[DFT-HSE06] Mo3SSe3Te2 (P3m1), fixed Zr3SSe3Te2 cell: net spin moment = 0.19 μB per atom